Formula	Space group	Functional	Result
Sr₃Mg₂Al₇	R3̄m	DFT-r2SCAN	interband contribution to ε_2 at 0.5 eV 71; interband contribution to ε_2 at 0.75 eV 54; interband contribution to ε_2 at 1 eV 40; interband contribution to ε_2 at 1.25 eV 33; interband contribution to ε_2 at 1.5 eV 26; interband contribution to ε_2 at 2 eV 23
CuZn₃	P6₃/mmc	DFT-r2SCAN	interband contribution to ε_2 at 3 eV 21; interband contribution to ε_2 at 5 eV 4.2
YAgAu₄Al₂	R3̄m	DFT-r2SCAN	interband contribution to ε_2 at 0.5 eV 96; interband contribution to ε_2 at 0.75 eV 73; interband contribution to ε_2 at 1 eV 36; interband contribution to ε_2 at 1.25 eV 34; interband contribution to ε_2 at 1.5 eV 23; interband contribution to ε_2 at 2 eV 10
PdPtAuIn	F4̄3m	DFT-r2SCAN	interband contribution to ε_2 at 0.5 eV 75; interband contribution to ε_2 at 0.75 eV 17; interband contribution to ε_2 at 1 eV 7.1; interband contribution to ε_2 at 1.25 eV 7.1; interband contribution to ε_2 at 1.5 eV 10; interband contribution to ε_2 at 2 eV 10
La2Ir3Al	R-3m	DFT-r2SCAN	interband contribution to ε_2 at 3 eV 20; interband contribution to ε_2 at 5 eV 9.0
ZrPTe	Immm	DFT-r2SCAN	interband contribution to ε_2 at 0.5 eV 24; interband contribution to ε_2 at 0.75 eV 16; interband contribution to ε_2 at 1 eV 16; interband contribution to ε_2 at 1.25 eV 14; interband contribution to ε_2 at 1.5 eV 10; interband contribution to ε_2 at 2 eV 11
V₂Rh₅Pt	Amm2	DFT-r2SCAN	interband contribution to ε_2 at 3 eV 26; interband contribution to ε_2 at 5 eV 7.6
Y₄Ir₄Ga	C2/m	DFT-r2SCAN	interband contribution to ε_2 at 0.5 eV 60; interband contribution to ε_2 at 0.75 eV 40; interband contribution to ε_2 at 1 eV 33; interband contribution to ε_2 at 1.25 eV 29; interband contribution to ε_2 at 1.5 eV 27; interband contribution to ε_2 at 2 eV 18
Ba₂PdPt₄Sn₃	P4̄m2	DFT-r2SCAN	interband contribution to ε_2 at 3 eV 7.1; interband contribution to ε_2 at 5 eV 6.0
ScSnTe₃	P2₁/m	r²SCAN+rVV10	interband contribution to ε_2 at 0.5 eV 4.1; interband contribution to ε_2 at 0.75 eV 11; interband contribution to ε_2 at 1 eV 14; interband contribution to ε_2 at 1.25 eV 11; interband contribution to ε_2 at 1.5 eV 11; interband contribution to ε_2 at 2 eV 9.7
Ti₄IrAg	P4/mmm	DFT-r2SCAN	interband contribution to ε_2 at 0.5 eV 24; interband contribution to ε_2 at 0.75 eV 53; interband contribution to ε_2 at 1 eV 38; interband contribution to ε_2 at 1.25 eV 32; interband contribution to ε_2 at 1.5 eV 42; interband contribution to ε_2 at 2 eV 26
SrAuZn₂Si	I4mm	DFT-r2SCAN	interband contribution to ε_2 at 0.5 eV 25; interband contribution to ε_2 at 0.75 eV 8.0; interband contribution to ε_2 at 1 eV 5.9; interband contribution to ε_2 at 1.25 eV 7.5; interband contribution to ε_2 at 1.5 eV 9.9; interband contribution to ε_2 at 2 eV 19
Ta₅RuRh₄	P4/mmm	DFT-r2SCAN	interband contribution to ε_2 at 3 eV 21; interband contribution to ε_2 at 5 eV 13
CrCoRu₂	P4/mmm	DFT-r2SCAN	interband contribution to ε_2 at 3 eV 30; interband contribution to ε_2 at 5 eV 6.9
PrZn₂	Imma	DFT-r2SCAN	interband contribution to ε_2 at 3 eV 11; interband contribution to ε_2 at 5 eV 7.3
Laves phase U₂Fe₃Ge	-	DFT-r2SCAN	interband contribution to ε_2 at 3 eV 19; interband contribution to ε_2 at 5 eV 12
Ca₂LaAu₃	Cmmm	DFT-r2SCAN	interband contribution to ε_2 at 3 eV 5.4; interband contribution to ε_2 at 5 eV 6.2
La6Ge2SiTe3	C2/m	r²SCAN+rVV10	interband contribution to ε_2 at 3 eV 9.7; interband contribution to ε_2 at 5 eV 9.4
TiMnCo2Ir2In2	P-4m2	DFT-r2SCAN	interband contribution to ε_2 at 0.5 eV 21; interband contribution to ε_2 at 0.75 eV 17; interband contribution to ε_2 at 1 eV 20; interband contribution to ε_2 at 1.25 eV 26; interband contribution to ε_2 at 1.5 eV 21; interband contribution to ε_2 at 2 eV 27
CaLaGa	P6₃/mmc	DFT-r2SCAN	interband contribution to ε_2 at 0.5 eV 29; interband contribution to ε_2 at 0.75 eV 24; interband contribution to ε_2 at 1 eV 23; interband contribution to ε_2 at 1.25 eV 30; interband contribution to ε_2 at 1.5 eV 34; interband contribution to ε_2 at 2 eV 23
La₃RhAg	Cmcm	DFT-r2SCAN	interband contribution to ε_2 at 3 eV 11; interband contribution to ε_2 at 5 eV 6.4
Sc2MgRh4In	R-3m	DFT-r2SCAN	interband contribution to ε_2 at 3 eV 8.6; interband contribution to ε_2 at 5 eV 10
PtAg₄	C2/m	DFT-r2SCAN	interband contribution to ε_2 at 3 eV 7.7; interband contribution to ε_2 at 5 eV 4.5
ZrPtZn	Pnma	DFT-r2SCAN	interband contribution to ε_2 at 3 eV 13; interband contribution to ε_2 at 5 eV 7.8
Sc₂Hf₃ZrN₆	C2/m	DFT-r2SCAN	interband contribution to ε_2 at 0.5 eV 78; interband contribution to ε_2 at 0.75 eV 24; interband contribution to ε_2 at 1 eV 7.9; interband contribution to ε_2 at 1.25 eV 3.5; interband contribution to ε_2 at 1.5 eV 1.8; interband contribution to ε_2 at 2 eV 0.68
Bi₂Cu₂InO₄Te₂	I4/mmm	r²SCAN+rVV10	interband contribution to ε_2 at 3 eV 5.5; interband contribution to ε_2 at 5 eV 8.2
SrNiAl₄Si₂	P4/mmm	DFT-r2SCAN	interband contribution to ε_2 at 3 eV 24; interband contribution to ε_2 at 5 eV 8.6
BaRhAl₆	P4/mmm	DFT-r2SCAN	interband contribution to ε_2 at 3 eV 14; interband contribution to ε_2 at 5 eV 6.4
Hf₂CuSi	P2₁/m	DFT-r2SCAN	interband contribution to ε_2 at 0.5 eV 58; interband contribution to ε_2 at 0.75 eV 40; interband contribution to ε_2 at 1 eV 30; interband contribution to ε_2 at 1.25 eV 22; interband contribution to ε_2 at 1.5 eV 16; interband contribution to ε_2 at 2 eV 13
VMo₂Ir₃	Pmmm	DFT-r2SCAN	interband contribution to ε_2 at 3 eV 29; interband contribution to ε_2 at 5 eV 12
Sr₂MgAg	P4/mmm	DFT-r2SCAN	interband contribution to ε_2 at 0.5 eV 56; interband contribution to ε_2 at 0.75 eV 25; interband contribution to ε_2 at 1 eV 8.7; interband contribution to ε_2 at 1.25 eV 4.5; interband contribution to ε_2 at 1.5 eV 3.8; interband contribution to ε_2 at 2 eV 9.2
Ni₅Si₂	C2/c	DFT-r2SCAN	interband contribution to ε_2 at 3 eV 9.4; interband contribution to ε_2 at 5 eV 8.1